First-principles data

Formula, Method, Remark, Site-to-site standard deviation of the lowest single-hop migration barrier of Cl in charge state -1 [eV]
a-In-Zn-O (In:Zn = 2:1) containing an Cl_i defect, r2SCAN, a learned potential made the glass; not checked against measurements; a lower hop is often missed; one hop doesn't show how mobile it is, 0.84